Computed values

SnHgSe (space group R3m, rhombohedral) was studied in r²SCAN+rVV10, where its DOS-weighted average of E − E_VBM over occupied Se 4p states equals -2.65 eV.

RbHo2Cu3S5 (space group Cmcm) was studied in r2SCAN, where its DOS-weighted average of E − E_VBM over occupied S 3p states equals -3.41 eV.

NaAuUSe3 (space group Cmcm) was studied in r²SCAN+rVV10, where its DOS-weighted average of E − E_VBM over occupied Se 4p states equals -2.89 eV.

Rb3Ca2PaS6 (space group C2/m) was studied in r²SCAN+rVV10, where its DOS-weighted average of E − E_VBM over occupied S 3p states equals -1.01 eV.

Within r²SCAN+rVV10, Cs2GeSe4 (space group C2/m, monoclinic) is found to have a DOS-weighted average of E − E_VBM over occupied Se 4p states of -1.91 eV.

VInSe3 (space group P2_1/m, monoclinic) was studied in r2SCAN, where its DOS-weighted average of E − E_VBM over occupied Se 4p states equals -2.99 eV.

beta-SnAg8Se6 was studied in r2SCAN, where its DOS-weighted average of E − E_VBM over occupied Se 4p states equals -2.78 eV.

Within r²SCAN+rVV10, CuLaCaSe3 (space group Cmcm, orthorhombic) is found to have a DOS-weighted average of E − E_VBM over occupied Se 4p states of -2.50 eV.

Within r²SCAN+rVV10, Ag2In2GeSe6 (space group Cc) is found to have a DOS-weighted average of E − E_VBM over occupied Ge 4s states of -9.79 eV, a Ge 4p electron count per atom (filled states) of 2.3, a Se 4p electron count per atom (filled states) of 4.5 and a DOS-weighted average of E − E_VBM over occupied Se 4p states of -2.62 eV.

CeNaSeS (space group R3m, rhombohedral) was studied in r²SCAN+rVV10, where its DOS-weighted average of E − E_VBM over occupied S 3p states equals -3.20 eV.

Within r²SCAN+rVV10, AmS2I2 (space group P-1, triclinic) is found to have a DOS-weighted average of E − E_VBM over occupied I 5p states of -1.77 eV.

AcMgRbBr6 (space group P-31c, trigonal) was studied in r²SCAN+rVV10, where its DOS-weighted average of E − E_VBM over occupied Br 4p states equals -0.90 eV.

Within r²SCAN+rVV10, InCsCl4 (space group I4_1/a, tetragonal) is found to have a DOS-weighted average of E − E_VBM over occupied Cl 3p states of -0.85 eV.

Within r²SCAN+rVV10, NdKTe4 (space group P4/nbm, tetragonal) is found to have a DOS-weighted average of E − E_VBM over occupied Te 5p states of -2.87 eV.

Within r²SCAN+rVV10, VTlK2Te4 (space group I-42m, tetragonal) is found to have a DOS-weighted average of E − E_VBM over occupied V 3d states of -1.55 eV, a Te 5s electron count per atom (filled states) of 1.8, a DOS-weighted average of E − E_VBM over occupied Te 5s states of -10.16 eV, a Te 5p electron count per atom (filled states) of 4.6 and a DOS-weighted average of E − E_VBM over occupied Te 5p states of -1.61 eV.

ordered K0.5Na0.5TlCl4 (space group I-4, tetragonal) was studied in r²SCAN+rVV10, where its DOS-weighted average of E − E_VBM over occupied Cl 3p states equals -1.07 eV.

AgTl2CsI4 (space group Cmcm, orthorhombic) was studied in r²SCAN+rVV10, where its DOS-weighted average of E − E_VBM over occupied Ag 4d states equals -3.19 eV, its I 5p electron count per atom (filled states) equals 5.4 and its DOS-weighted average of E − E_VBM over occupied I 5p states equals -1.88 eV.

Ba3CeTe7 (space group Imm2) was studied in r²SCAN+rVV10, where its DOS-weighted average of E − E_VBM over occupied Te 5s states equals -10.13 eV, its Te 5p electron count per atom (filled states) equals 4.7 and its DOS-weighted average of E − E_VBM over occupied Te 5p states equals -1.72 eV.

KCdUTe3 (space group P21/m) was studied in r²SCAN+rVV10, where its DOS-weighted average of E − E_VBM over occupied U 5f states equals -0.30 eV, its Te 5s electron count per atom (filled states) equals 1.8, its DOS-weighted average of E − E_VBM over occupied Te 5s states equals -11.56 eV, its Te 5p electron count per atom (filled states) equals 4.7 and its DOS-weighted average of E − E_VBM over occupied Te 5p states equals -2.96 eV.

Ga2Te5 (digallium pentatelluride) (space group Cc, monoclinic) was studied in r²SCAN+rVV10, where its DOS-weighted average of E − E_VBM over occupied Te 5p states equals -2.57 eV.

Within r²SCAN+U, PuAg2CaCl8 (space group P2/m, monoclinic) is found to have a DOS-weighted average of E − E_VBM over occupied Cl 3p states of -2.73 eV.

Within r²SCAN+rVV10, Sn2CsBr5 (space group I4/mcm, tetragonal) is found to have a DOS-weighted average of E − E_VBM over occupied Br 4p states of -1.78 eV.

Within r²SCAN+rVV10, Ga2SbSe4 (space group P4/nnc, tetragonal) is found to have a DOS-weighted average of E − E_VBM over occupied Sb 5p states of -2.82 eV, a Se 4p electron count per atom (filled states) of 4.4 and a DOS-weighted average of E − E_VBM over occupied Se 4p states of -2.47 eV.

RbLuS2 (space group R-3m) was studied in r²SCAN+rVV10, where its DOS-weighted average of E − E_VBM over occupied S 3p states equals -1.67 eV.

Within r²SCAN+rVV10, Cd2PbBr6 (space group C2/m, monoclinic) is found to have a DOS-weighted average of E − E_VBM over occupied Br 4p states of -1.90 eV.

Within r²SCAN+rVV10, CdBiFrCl6 (space group P312, trigonal) is found to have a DOS-weighted average of E − E_VBM over occupied Cl 3p states of -1.50 eV.

VCuTl2Cl6 (space group P-3m1, trigonal) was studied in r²SCAN+U+rVV10, where its DOS-weighted average of E − E_VBM over occupied V 3d states equals -2.81 eV, its Cl 3p electron count per atom (filled states) equals 5.5 and its DOS-weighted average of E − E_VBM over occupied Cl 3p states equals -3.70 eV.

AlSHSe (space group Cm, monoclinic) was studied in r²SCAN+rVV10, where its DOS-weighted average of E − E_VBM over occupied S 3p states equals -2.66 eV.

Within r²SCAN+rVV10, InKFr2Sb2 (space group Ibam, orthorhombic) is found to have a DOS-weighted average of E − E_VBM over occupied Sb 5s states of -8.10 eV, a Sb 5p electron count per atom (filled states) of 4.2 and a DOS-weighted average of E − E_VBM over occupied Sb 5p states of -1.06 eV.

Within r²SCAN+U, UCsBr5 (space group C2/c, monoclinic) is found to have a DOS-weighted average of E − E_VBM over occupied Br 4p states of -1.68 eV.

TlAg2MoBr8 (space group P-1) was studied in r²SCAN+U+rVV10, where its DOS-weighted average of E − E_VBM over occupied Mo 4d states equals -3.31 eV, its Br 4p electron count per atom (filled states) equals 5.3 and its DOS-weighted average of E − E_VBM over occupied Br 4p states equals -2.73 eV.

Sn7TeBr12 (space group R-3, rhombohedral) was studied in r²SCAN+rVV10, where its DOS-weighted average of E − E_VBM over occupied Te 5p states equals -2.30 eV, its Br 4p electron count per atom (filled states) equals 5.3 and its DOS-weighted average of E − E_VBM over occupied Br 4p states equals -2.76 eV.